Calculated properties

- TiVPd8 in P4/m: DFT (LDA) (remark: doubtful: it includes the strain energy of another functional's geometry) energy relative to the composition-weighted average of TiPd4 and VPd4 in their I4/m forms 13.34 meV/atom